Computed values

| Formula | System | Functional | Remark | Impurity-induced excess boundary resistance (resistance × area) [fΩ m²] | RA [fΩ m²] | Mean electron reflection probability [%] | Ballistic Landauer conductance per unit area [×10¹⁵ S/m²] |
|---|---|---|---|---|---|---|---|
| fcc Cu with Ru at its Σ27 (115)[1-10] symmetric tilt grain boundary | dopant on Cu site, 1.0 dopant atoms/nm² | r²SCAN + Landauer transport | this method missed its lab check on pure metals' clean boundaries; may depend on the cell's size; may not be converged; the boundary changed form in its last relaxation | 0.146 | 0.268 | 23.2 | 0.8669 |
| Co-decorated Σ3(111)/[1-10] coherent twin GB in fcc-Ir | dopant on Ir site, 1.3 dopant atoms/nm² | r²SCAN + Landauer transport | this method missed its lab check on pure metals' clean boundaries; the functionals differ widely on the added resistance; what a magnetic solute adds depends strongly on the functional; may not be converged | 0.0637 | 0.162 | 23.4 | 1.449 |
| bcc W Σ5 (310)[001] symmetrical tilt grain boundary containing Cl | dopant on W site, 3.15 dopant atoms/nm² | PBEsol+SOC + Landauer transport | the same calculation in r2SCAN missed its lab check on pure metals' clean boundaries; the solute changed the boundary's structure; may not be converged | 0.52 | 1.76 | 58.7 | 0.3330 |
| Sn at the Σ5 (001) twist grain boundary in bcc Mo | substituting for Mo, 2.01 solute atoms per nm² | r²SCAN + Landauer transport | this method missed its lab check on pure metals' clean boundaries; may not be converged | 0.1 | 1.22 | 60.0 | 0.4933 |